* aqueous [Ce(C7H4O3)(H2O)6]⁺, square antiprismatic, doublet, ligand bound by 1 carboxyl O and 1 phenolic O; ligand, in any protonation state: salicylate: ωB97M-V/SMD//B3LYP-D4 with no outer waters Ce charge in Knizia's intrinsic atomic orbital scheme 1.42 e, intrinsic atomic orbital charge on the salicylate ligand -1.30 e, average net charge per water ligand from IAO population analysis 0.15 e, maximum hydrogen IAO charge 0.427 e, spin density condensed to the cerium atom 1.01
* [CeF2(H2O)7]²⁺(aq), tricapped trigonal prismatic, singlet: ωB97M-V/SMD//B3LYP-D4 with no outer waters Ce charge in Knizia's intrinsic atomic orbital scheme 1.45 e, average net charge per F ligand from IAO population analysis -0.40 e, average net charge per water ligand from IAO population analysis 0.19 e, maximum hydrogen IAO charge 0.433 e